Calculated properties

## γ-TiAl(110) (Al termination) with a CH$_3$ adlayer, 1.37 nm² surface supercell
rev-vdW-DF2 results
remark: the surface itself rearranges; at best metastable in rev-vdW-DF2; may be far too high, as forms that rebuild the surface were set aside
work function of the adsorbate-covered surface at 12.4 per nm²: 4.32 eV
layer-averaged Bader charge of the adsorbates at a surface density of 12.4 nm⁻²: -0.81 e

## Cu grown pseudomorphically on Au(111), 1 ML film
r2SCAN+rVV10 results
vacuum level relative to the Fermi level: 4.54 eV
shortest interfacial bond length to substrate Au: 2.62 Å
net atomic charge from Bader analysis, per first-layer atom: 0.14 e
absolute Hirshfeld spin moment per atom of the top layer: 0.00 Bohr magnetons
top-layer d-band center, ε$_d$ − E$_F$: -2.15 eV

## initially bare Al(110), after adsorbing 6.7 N per nm², 0.90 nm² cell
rev-vdW-DF2//r2SCAN+rVV10 results
remark: a rebuilt layer, which a real surface needn't reach; r2SCAN+rVV10 missed its lab check on level shifts
vacuum level relative to the Fermi level: 4.52 eV
work function change upon surface modification: 0.26 eV

## pseudomorphically strained Mg thin film on an adsorbate-free TiC(100) substrate, 1 ML film
r2SCAN+rVV10 results
vacuum level relative to the Fermi level: 3.75 eV
shortest interfacial bond length to substrate C: 2.20 Å
absolute Hirshfeld spin moment per atom of the top layer: 0.00 Bohr magnetons